First-principles data

Q: What does PBEsol0 give for Na2SnS2Te (space group Imm2) (fixed Ag2SnS2Te cell)?
A: The computed band gap is 3.20 eV.

Q: What does r2SCAN give for EuAu (space group Cmcm) (+1.6% biaxial strain in the (001) plane, other dimensions held)?
A: The density of states within about 0.2 eV of the Fermi level is 1.180 states/eV per atom, the mean Fermi velocity is 2.624 10⁵ m/s, the spin polarisation near the Fermi level is 57.51 %, the largest spin moment on one atom is 6.565 μB, the energy relative to the unstrained cell is 3.579 meV/atom and the mean in-plane stress, positive in tension is 1.630 GPa.

Task: estimate the PET-OMat-S (machine-learned potential) result for Ir2GeSi (space group P4/nmm).
Answer: elastic constant C11 154.1 GPa, elastic constant C12 261.5 GPa, elastic constant C13 157.7 GPa, elastic constant C33 268.4 GPa and elastic constant C44 53.76 GPa

Task: estimate the revTPSS result for Ti4VC2N3 (space group R3m) (remark: doubtful: it includes the strain energy of another functional's geometry).
Answer: formation energy -1.34 eV per atom

Q: What does OFR2 give for CaNi3Si2 (space group P6/mmm) (remark: doubtful: it includes the strain energy of another functional's geometry)?
A: The formation energy is -0.59 eV per atom.

Q: What does EAM (force field) give for FeCu (space group P4/mmm)?
A: The volume is 12.0 Å³ per atom.

Task: estimate the MACE-MPA-0+D3(BJ) (machine-learned potential) result for MgIn2SiN4 (space group I-42m) (+2.4% isotropic strain within the (001) plane).
Answer: energy relative to the unstrained cell 6.899 meV/atom and mean in-plane stress, positive in tension 3.404 GPa

Q: What does PBEsol give for LiAg3C4N4S4 (space group P1)?
A: The volume is 17.3 Å³ per atom.

Task: estimate the PBEsol result for Ti2Nb4Ni9 (space group P-1).
Answer: bulk modulus 200 GPa

Task: estimate the PBEsol result for LaPdCuLi (space group R3m).
Answer: density of states within about 0.2 eV of the Fermi level 0.501 states/eV per atom and mean Fermi velocity 4.289 10⁵ m/s

Task: estimate the PBEsol result for In3GaN3Sb (space group Amm2).
Answer: formation energy 0.17 eV per atom

Q: What does r2SCAN give for LiCu3 (space group Pm-3m)?
A: The shear modulus (Hill average) is 42.21 GPa, the Young's modulus (Hill average) is 112.0 GPa, the elastic constant C11 is 135.1 GPa, the elastic constant C12 is 94.64 GPa, the elastic constant C44 is 68.69 GPa and the Poisson's ratio (Hill average) is 0.327.